Within HSE06-D3(BJ)//r2SCAN+rVV10, the reaction C7H18NO3Si* + H* → C7H19NO3Si at a full inhibitor layer of (3-aminopropyl)triethoxysilane (bound by APTES + H* → SiC7H18NO2* + C2H6O; 1.7 per nm²) on amorphous HfO2 with 6.7 OH/nm² (1.19 nm² supercell) (remark: r2SCAN+rVV10 missed its lab check on layers' densities and losses; one patch of a glass that a learned potential made; the reference surface relaxed to a lower form) is found to have a barrier height of 1.32 eV, a ΔE_rxn (adsorbed products) of 1.18 eV, a ΔE_rxn (separated products) of 4.15 eV and a reaction energy for desorption of the gaseous product of 2.97 eV.
The reaction Ir(MeCp)(chd) → Ir(MeCp)* + chd (Ir(MeCp)(chd) = (1,3-cyclohexadiene)(methylcyclopentadienyl)iridium) on amorphous SiO2 with 4.1 OH/nm² (1.45 nm² supercell) was studied in ωB97M-V//r2SCAN+rVV10 (remark: r2SCAN+rVV10 missed its lab check on barriers; one patch of a glass that a learned potential made; the products lie above the transition state; the slab has a lower form), where its E_a from the adsorbed state equals 2.28 eV and its E_TS relative to the separated reactants equals 1.11 eV.
The reaction F* + MoCl5 → Cl* + MoFCl4 on TiN(111):F (one F in each N site of the next layer to grow) (0.93 nm² supercell) was studied in RPBE//r2SCAN+rVV10 (remark: r2SCAN+rVV10 missed its lab check on barriers; an approximate top, which may be no true saddle), where its E_a from the adsorbed state equals 1.79 eV and its E_TS relative to the separated reactants equals 1.93 eV.
Within HSE06-D3(BJ)//r2SCAN+rVV10, the reaction N-H* + HfCp(NMe2)3 → N-Hf(NMe2)3* + CpH (HfCp(NMe2)3 = (cyclopentadienyl)tris(dimethylamido)hafnium) on Si(100)-(2×1), with one NH2 and one H on each dimer, and every NH2 on the same side of the row (1.18 nm² cell) (remark: r2SCAN+rVV10 missed its lab check on barriers; a higher saddle may lie on the way; crowded by its periodic images) is found to have an E_a from the adsorbed state of 1.59 eV and an E_TS relative to the separated reactants of 0.77 eV.